{"compound": "alpha-cristobalite-like carbon dioxide", "method": "SevenNet-l3i5 (machine-learned potential)", "E_form [eV/atom]": -0.8}
{"compound": "beta-Ti3Au", "space_group": "Pm-3n", "system": "-0.8% biaxial strain in the (001) plane", "method": "DFT-PBEsol", "remark": "without LO-TO splitting", "highest-frequency Γ mode without LO–TO splitting [cm-1]": 321}